First-principles data

| Compound | Space group | Theory | Result |
|---|---|---|---|
| Rb2OsO4 | Cmc21, no. 36 | r²SCAN | magnetization M 0.00 Bohr magnetons per atom |
| NaAgCrO4 | I-4, no. 82 | GGA-PBE | density 3.25 g/cm3; cohesive energy per atom 4.40 eV/atom |